Calculated properties

Q: What does PBE+D3(BJ) give for ordered SnS1.25Se0.75 in No. 8 (Cm atomic arrangement with 50% mixed pairs)?
A: The energy relative to the Cm order with 33% unlike pairs is -2.210 meV/atom.